Calculated properties

When Zn2AgCuRb2Se4 in C2/m is calculated with HISS (remark: doubtful: the cell and its end members may not have kept one structure), the formation energy referenced to the Cmme phases of RbAgZnSe2 and RbCuZnSe2 is -0.223 meV/atom.